Simulation summary

compound	space group	system	theory	remark	result	expt.
CsBaBr3	Pnma	-	DFT-r2SCAN	-	direction-averaged hole mass mh (harmonic mean) 1.821 m0	-
Mg₆STe₅	Cm	-	DFT-PBE	-	direction-averaged hole mass mh (harmonic mean) 0.534 m0	-
SnGe2O6	C2	on the lattice of SnSi2O6	DFT-PBEsol	-	direction-averaged hole mass mh (harmonic mean) 4.517 m0	-
Al₄PN₃	Cm	-	optB88-vdW	-	direction-averaged hole mass mh (harmonic mean) 0.429 m0; G_VRH 81.32 GPa; isotropic Young's modulus in the Voigt–Reuss–Hill (VRH) scheme 204.7 GPa; νH 0.259; Vickers hardness HV from an empirical formula 12.28 GPa	-
A-La₂O₃	-	(112̄0) biaxial strain, ε = -3%	DFT-PBE	doubtful	direction-averaged hole mass mh (harmonic mean) 1.720 m0	-
defect chalcopyrite ZnGa₂Se₄	-	(001) biaxial strain, ε = +2%	DFT-r2SCAN	-	direction-averaged hole mass mh (harmonic mean) 0.395 m0; total energy per atom referenced to zero strain 3.289 meV/atom; mean in-plane stress σ∥ (positive = tensile) 1.167 GPa	-
MgCdTe₂	P3m1	shear strain of +1.5% between the [11̄00] and [0001] directions	DFT-PBE	-	direction-averaged hole mass mh (harmonic mean) 0.303 m0; total energy per atom referenced to zero strain 0.261 meV/atom; tangential stress 0.159 GPa	-
K2Na2OCl2	I4/mmm	-	PBE+D3(BJ)	doubtful	direction-averaged hole mass mh (harmonic mean) 1.516 m0	-
wurtzite CdSe	-	-	DFT-PBEsol	-	direction-averaged hole mass mh (harmonic mean) 0.158 m0	hole mass = 0.6 m_e
Zn2HgTe3	I-4m2	-	DFT-PBEsol	-	direction-averaged hole mass mh (harmonic mean) 0.086 m0	-
SiO₂	C2	-	DFT-r2SCAN	doubtful	direction-averaged hole mass mh (harmonic mean) 4.629 m0	-
Ge₄ScBi₃Te₁₀	Pm	-	DFT-PBEsol	-	direction-averaged hole mass mh (harmonic mean) 0.154 m0	-
Pb2TiSnO6	I4mm	+0.5% biaxial strain in the (001) plane	revPBE	-	direction-averaged hole mass mh (harmonic mean) 0.792 m0; total energy per atom referenced to zero strain 0.399 meV/atom; mean in-plane stress σ∥ (positive = tensile) 0.800 GPa	-
In₂Ge₂O₇	Fd3̄m	under 4 GPa	DFT-PBEsol	-	direction-averaged hole mass mh (harmonic mean) 1.800 m0	-
Na₂La₂O₃Se	Imm2	-	PBE+D3(BJ)	doubtful	direction-averaged hole mass mh (harmonic mean) 0.865 m0	-
MgCu₂TiO₄	C2/m	-	DFT-PBE	doubtful	direction-averaged hole mass mh (harmonic mean) 1.177 m0	-
AlGaHfMoO₈	Cm	(010) biaxial strain, ε = +2.4%	DFT-PBEsol	doubtful	direction-averaged hole mass mh (harmonic mean) 6.003 m0	-
Na₂AgSbBr₆	Fm3̄m	-	rVV10	-	direction-averaged hole mass mh (harmonic mean) 0.316 m0	-
CdZn₃S₂Se₂	R3m	-	DFT-PBEsol	-	direction-averaged hole mass mh (harmonic mean) 0.264 m0; G_VRH 25.98 GPa; isotropic Young's modulus in the Voigt–Reuss–Hill (VRH) scheme 68.97 GPa; c11 106.3 GPa; c12 47.34 GPa	-
GeO₂	C222₁	-	DFT-PBEsol	doubtful	direction-averaged hole mass mh (harmonic mean) 4.243 m0	-
Be3CdS2Te2	R3m	-	vdW-DF-cx	-	direction-averaged hole mass mh (harmonic mean) 0.360 m0	-
HfZr₂SiO₈	C2/m	-	DFT-r2SCAN	-	direction-averaged hole mass mh (harmonic mean) 2.366 m0	-
TiO₂	P6₂22	-	optB88-vdW	doubtful	direction-averaged hole mass mh (harmonic mean) 1.708 m0	TiO2 (anatase, I41/amd): hole mass = 0.8 m_e (298 K)
GeSSe	P3m1	-	LAK	doubtful	direction-averaged hole mass mh (harmonic mean) 0.536 m0	-
KLiTa₂O₆	R3	(0001) biaxial strain, ε = +1.2%	rev-vdW-DF2	-	direction-averaged hole mass mh (harmonic mean) 1.567 m0	-
ZnSiCl₆	P3	-	PBEsol+D3(BJ)	-	direction-averaged hole mass mh (harmonic mean) 3.425 m0	-
6R-PbI₂	-	-	rev-vdW-DF2	doubtful	direction-averaged hole mass mh (harmonic mean) 0.824 m0	-
Mg₃Cd₂Zn₃O₈	P3m1	+3% strain along the [11̄00] axis, no transverse cell relaxation	PBE+D3	-	direction-averaged hole mass mh (harmonic mean) 0.799 m0	-
ScLuO3	P3m1	-	revPBE	-	direction-averaged hole mass mh (harmonic mean) 0.869 m0	-
Ga3V3N8	Pm	-	DFT-PBE	-	direction-averaged hole mass mh (harmonic mean) 1.466 m0	-
α-NaS	-	-	PBE+D3(BJ)	-	direction-averaged hole mass mh (harmonic mean) 1.066 m0	-
Ag₂ZrWS₆	R3	-	rev-vdW-DF2	doubtful: the gap is so narrow that the bands may be inverted	direction-averaged hole mass mh (harmonic mean) 0.876 m0	-